Formula & System & Theory & Remark & Result \\
\hline
α-quartz SiO₂(0001) with a silanol number of 9.7 OH/nm² (all geminal) & etch step (*O)2SiF2 + HCl(g) + H2O(g) → (*O)SiClF2 + *OH + H2O(g) (HCl breaking the Si-O back bond, with H2O as the proton's relay), 1.44 nm² surface cell & transition-state theory on HSE06-D3(BJ)//r2SCAN+rVV10 & r2SCAN+rVV10 missed its lab check on barriers; a higher saddle may lie on the way; a proton is already shared or passed in the adsorbed state; the products lie above the transition state; the saddle covers only a later part of the step & log10 of the rate constant of crossing the barrier in s⁻¹ (from the adsorbed state, 25 °C) -17.9; log10 of the rate constant of crossing the barrier in s⁻¹ (from the adsorbed state, 250 °C) -5.0; log10 of the rate constant of crossing the barrier in s⁻¹ (from the adsorbed state, 600 °C) 1.9 \\
β-Si₃N₄(0001) (NH₂: 6.0/nm², NH: 6.0/nm²) & reaction N-SiH2(NMe2)* + NH3 → N-SiH2(NH2)* + HNMe2 (co-reactant's ligand exchange; following N-H* + SiH2(NMe2)2 → N-SiH2(NMe2)* + HNMe2; the grafted Si is bonded to one NH of the surface), 1.50 nm² supercell & transition-state theory on rev-vdW-DF2//r2SCAN+rVV10 & r2SCAN+rVV10 missed its lab check on barriers & log10 of the rate constant of crossing the barrier in s⁻¹ (from the adsorbed state, 300 °C) -1.4; log10 of the rate constant of crossing the barrier in s⁻¹ (from the adsorbed state, 400 °C) 0.3 \\